| formula | space group | theory | calculated bandgap energy [eV] |
|---|---|---|---|
| AuBe35O36 | P3m1 | HSE | 1.61 |
| half-Heusler PtSbSc | F-43m | r²SCAN+rVV10 | 0.75 |
| Bi3GeS6 | R-3 | HSEsol | 0.64 |
| Ga2GeSe | I-42d | DD-RSH-CAM with spin-orbit coupling | 1.22 |
| Gd3TaO7 | Cmcm | r²SCAN | 3.57 |
| Ag16S24Si7Sn | P1 | DD-r²SCANH with spin-orbit coupling | 2.75 |
| CCaO5Te | Pbca | r²SCAN | 4.48 |
| In2S5Se | P1 | G0W0 with spin-orbit coupling | 2.76 |
| Ac5Ir2O12 | C2/m | r²SCAN | 0.29 |
| cerium(IV) silicate | I4_1/amd | HSEsol | 3.44 |
| C3Sc4 | I-43d | an optimally tuned hybrid | 0.65 |
| AuSbSr2 | Fm-3m | HSE | 0.85 |